the EBCHDRu/HCOOH thermal ALD process for Ru on Ru(10-11) (doses: 10 Pa for 2 s then 100 Pa for 10 s, with 5 s purges, PhEt: ethylbenzene, chd: 1,3-cyclohexadiene) was studied in a mean-field microkinetic model on r2SCAN+rVV10//rev-vdW-DF2 (worse than guessing on published processes) (remark: this model missed its lab check; the model has no sink for the precursor's carbon, so any that stays limits growth; no growth of Ru, with solid C favoured; that may be false, as this functional puts deposition too far uphill; a gap in growth may be false, as a full layer can jam in the model), where its net Ru deposition per ALD cycle at 200 °C equals 0.00 atoms/nm² and its net Ru deposition per ALD cycle at 300 °C equals 0.0067 atoms/nm².